DFT results

orthorhombic SiS2 (space group Ibam), -0.75% uniaxial strain along [010] | HSE06+D3(BJ) | calculated smallest direct gap: 4.247 eV